DFT results

ωB97M-V/SMD//B3LYP-D4 gives the second intermediate in the aqueous cleavage of the Si-N bond of Si(NH2)2(OH)-NHSiH3 (a cluster model of silicon nitride) by water (helped by acetic acid) (3 further explicit waters, etchant at 1 mol/L, associative path; at this point: adduct) a Wiberg bond index of the Si–N bond to the leaving group of 0.74, an IAO charge on the central Si atom of 1.77 e and a net atomic charge of the leaving N from IAO population analysis of -1.18 e.

ωB97M-V/SMD//B3LYP-D4 gives the third transition state in the aqueous cleavage of the Si-N bond of Si(NH2)2F-NHSiH3 (a cluster model of silicon nitride) by acid hydrolysis with H3O⁺ (1 further explicit water, etchant at 1 mol/L, associative path; at this point: Si-O forms and H transfer) a Wiberg bond index of the Si–N bond to the leaving group of 0.54, an IAO charge on the central Si atom of 1.82 e, a net atomic charge of the leaving N from IAO population analysis of -1.10 e and a Si-O WBO (bond being formed) of 0.40.

ωB97M-V/SMD//B3LYP-D4 predicts that the fourth transition state in the aqueous cleavage of the Si-N bond of Si(OSiH3)(NH2)2-NHSiH3 (a cluster model of silicon oxynitride) by water (3 further explicit waters, in pure water, associative path; at this point: Si-N breaks) has a Wiberg bond index of the Si–N bond to the leaving group of 0.18, an IAO charge on the central Si atom of 1.78 e and a net atomic charge of the leaving N from IAO population analysis of -0.97 e.

ωB97M-V/SMD//B3LYP-D4 predicts that the second transition state in the aqueous cleavage of the Si-N bond of Si(NH2)2(OH)-NHSiH3 (a cluster model of silicon nitride) by H3PO4 with H3O⁺ (3 further explicit waters, etchant at 1 mol/L, its parts already together, associative path; at this point: H transfer) has a Wiberg bond index of the Si–N bond to the leaving group of 0.63, an IAO charge on the central Si atom of 1.82 e and a net atomic charge of the leaving N from IAO population analysis of -1.06 e.

ωB97M-V/SMD//B3LYP-D4 predicts that the fifth transition state in the aqueous cleavage of the Si-N bond of Si(NH2)3-N(SiH3)2 (a cluster model of silicon nitride) by HF with acetic acid (3 further explicit waters, etchant at 1 mol/L, its parts already together, associative path; at this point: H transfer) has a Wiberg bond index of the Si–N bond to the leaving group of 0.51, an IAO charge on the central Si atom of 1.74 e and a net atomic charge of the leaving N from IAO population analysis of -1.22 e.

ωB97M-V/SMD//B3LYP-D4 gives the second transition state in the aqueous cleavage of the Si-N bond of Si(NH2)2F-NHSiH3 (a cluster model of silicon nitride) by F⁻ (no further explicit waters, etchant at 1 mol/L, associative path; at this point: Si-N breaks) a Wiberg bond index of the Si–N bond to the leaving group of 0.06, an IAO charge on the central Si atom of 1.94 e and a net atomic charge of the leaving N from IAO population analysis of -1.31 e.

ωB97M-V/SMD//B3LYP-D4 gives the second transition state in the aqueous cleavage of the Si-N bond of Si(OPO(OH)2)(OH)2-NHSiH3 (a cluster model of nitride in phosphoric acid) by water (helped by H3PO4) (3 further explicit waters, etchant at 1 mol/L, associative path; at this point: H transfer) a Wiberg bond index of the Si–N bond to the leaving group of 0.44, an IAO charge on the central Si atom of 1.87 e and a net atomic charge of the leaving N from IAO population analysis of -0.93 e.

ωB97M-V/SMD//B3LYP-D4 predicts that the first intermediate in the aqueous cleavage of the Si-N bond of Si(NHSiH3)(NH2)2-NH2 (a cluster model of silicon nitride) by acid hydrolysis with H3O⁺ (3 further explicit waters, etchant at 1 mol/L, associative path; at this point: adduct) has a Wiberg bond index of the Si–N bond to the leaving group of 0.46, an IAO charge on the central Si atom of 1.73 e, a net atomic charge of the leaving N from IAO population analysis of -0.76 e and a Wiberg index of the Si–O bond just formed of 0.37.

ωB97M-V/SMD//B3LYP-D4 gives the second transition state in the aqueous cleavage of the Si-N bond of Si(NHSiH3)(NH2)2-NH2 (a cluster model of silicon nitride) by acid hydrolysis with H3O⁺ (3 further explicit waters, etchant at 1 mol/L, associative path; at this point: H transfer) a Wiberg bond index of the Si–N bond to the leaving group of 0.41, an IAO charge on the central Si atom of 1.72 e and a net atomic charge of the leaving N from IAO population analysis of -0.77 e.

ωB97M-V/SMD//B3LYP-D4 gives the second transition state in the aqueous cleavage of the Si-N bond of Si(OH)-NH at a corner of the cage Si4(NH)6, whose other corners bear H (a cluster model of silicon nitride) by H3PO4 (3 further explicit waters, etchant at 1 mol/L, associative path; at this point: Si-N breaks) a Wiberg bond index of the Si–N bond to the leaving group of 0.22, an IAO charge on the central Si atom of 1.78 e and a net atomic charge of the leaving N from IAO population analysis of -0.98 e.

ωB97M-V/SMD//B3LYP-D4 gives the fourth transition state in the aqueous cleavage of the Si-N bond of Si(OSiH3)2(NH2)-NHSiH3 (a cluster model of silicon oxynitride) by water (helped by H3PO4) (3 further explicit waters, etchant at 1 mol/L, associative path; at this point: 2 H transfers) a Wiberg bond index of the Si–N bond to the leaving group of 0.44, an IAO charge on the central Si atom of 1.78 e and a net atomic charge of the leaving N from IAO population analysis of -0.91 e.

ωB97M-V/SMD//B3LYP-D4 gives the first intermediate in the aqueous cleavage of the Si-N bond of SiF3-NH2 (a cluster model of silicon nitride) by acid hydrolysis with H3O⁺ (3 further explicit waters, etchant at 1 mol/L, associative path; at this point: adduct) a Wiberg bond index of the Si–N bond to the leaving group of 0.75, an IAO charge on the central Si atom of 2.01 e, a net atomic charge of the leaving N from IAO population analysis of -1.01 e and a Wiberg index of the Si–O bond just formed of 0.37.